Computed values

We ran r2SCAN+SOC on the (001) surface of HfVGe in P4/nmm (14.4 Å film) and found that its surface energy γ is 2.4 J/m2.